Computed values

SCAN+rVV10 run on trigonal Hf2ZrS2Se4 [P3m1], in the unit cell of ZrPt2S2Se4 finished: calculated smallest direct gap = 0.851 eV
v2-sregTM run on rhombohedral BiTaNa2O6 [R3], (10-10) biaxial strain, ε = +0.8% finished: calculated smallest direct gap = 1.852 eV
LC-ωPBE run on tetragonal AlZn2LiO4 [I-42m] finished: calculated smallest direct gap = 9.757 eV
vdW-DF-cx run on tetragonal ordered Hf0.5Zr0.5O2 [P-4m2] finished: calculated smallest direct gap = 4.220 eV
HSE06 run on tetragonal BiIn2Ni4Ti4Sb [I-4], (001) biaxial strain, ε = -1% finished: calculated smallest direct gap = 0.559 eV, energy relative to the unstrained cell = 2.803 meV/atom, mean in-plane stress, positive in tension = -2.634 GPa
r2SCAN run on zinc oxide (ZnO), shear strain of +3% between the [0001] and [11-20] directions finished: calculated smallest direct gap = 1.211 eV [experiment: unstrained ZnO (P63mc): band gap 3.37 eV (300 K)]
HSE06 run on monoclinic Lu3LaN2Se2F2 [Cm], (010) biaxial strain, ε = +0.5% finished: calculated smallest direct gap = 2.702 eV
GW (G₀W₀@PBEsol) run on tetragonal ordered In0.25Ga0.5Al0.25P [I-4] finished: calculated smallest direct gap = 2.270 eV